First-principles data

At the r²SCAN level, orthorhombic calcium lutetium ruthenium boride (CaLuRu₂B₄) in No. 31 shows a D_calc of 7.91 g/cm3, an energy of cohesion of 5.98 eV/atom and a density of states at the Fermi energy of 0.714 per eV per atom.
According to r²SCAN, cubic KSrNbTcO₆ in No. 216 has a D_calc of 5.46 g/cm3 and an energy of cohesion of 5.84 eV/atom.
According to r²SCAN, hexagonal La-Mg-Ni compound La₂MgNi₃ in No. 194 has a D_calc of 7.19 g/cm3, an energy relative to competing phases of 109 meV/atom, an energy of cohesion of 4.07 eV/atom and a density of states at the Fermi energy of 0.57 per eV per atom.
According to r²SCAN, tetragonal barium magnesium rhodium germanide (BaMg₂Rh₄Ge₂) in No. 123 has a D_calc of 7.52 g/cm3, an energy of cohesion of 4.52 eV/atom and a density of states at the Fermi energy of 0.33 per eV per atom.
At the r²SCAN level, tetragonal Y₂Mn₂AsPO₂ in No. 99 shows a D_calc of 5.30 g/cm3, an energy relative to competing phases of -31 meV/atom and an energy of cohesion of 5.51 eV/atom.
At the r²SCAN+rVV10 level, orthorhombic UO₂(OH)₂·H₂O in No. 30 (treated as non-magnetic) shows a D_calc of 4.74 g/cm3 and an energy of cohesion of 4.87 eV/atom. Measurements on UO3(H2O)2 (schoepite, Pbca) find a density of 4.8 g/cm³.
According to GGA-PBEsol, rhombohedral Sc₂Ti₃CH₂ in No. 166 has a D_calc of 3.83 g/cm3 and a density of states at the Fermi energy of 0.77 per eV per atom.
At the r²SCAN+rVV10 level, monoclinic rubidium rhenium bromide (RbRe₃Br₁₀) in No. 12 shows a D_calc of 5.89 g/cm3, an energy relative to competing phases of 18 meV/atom and an energy of cohesion of 3.50 eV/atom.
According to GGA-PBE, cubic cesium hexachlorocerate(IV) in No. 225 has a D_calc of 3.10 g/cm3, an energy relative to competing phases of -108 meV/atom and an energy of cohesion of 3.70 eV/atom.
According to GGA-PBE, orthorhombic manganese(III) oxychloride in No. 59 has a D_calc of 3.17 g/cm3, an energy relative to competing phases of 49 meV/atom, an energy of cohesion of 4.17 eV/atom and a density of states at the Fermi energy of 0.36 per eV per atom.
At the GGA-PBE level, CaY3H6 in R-3m (no spin) shows a D_calc of 3.59 g/cm3, an energy of cohesion of 3.42 eV/atom and a density of states at the Fermi energy of 0.40 per eV per atom.
At the r²SCAN+rVV10 level, triclinic rubidium copper mercury bromide (Rb₂CuHgBr₆) in No. 2 shows a D_calc of 4.99 g/cm3, an energy relative to competing phases of 12 meV/atom and an energy of cohesion of 2.64 eV/atom.